At the r²SCAN level, Cs2RbMg12As9 [Cmmm, orthorhombic] shows an atomic volume of 26.7 Å³ per atom.
According to r²SCAN, Cd4HgSeTe4 [I-4, tetragonal] has an atomic volume of 33.9 Å³ per atom.
At the r²SCAN level, YGaCu2O4 [Imm2, orthorhombic] shows an atomic volume of 13.2 Å³ per atom.
According to GGA-PBEsol, Sc3Zr [P6_3/mmc, hexagonal] has an atomic volume of 23.1 Å³ per atom.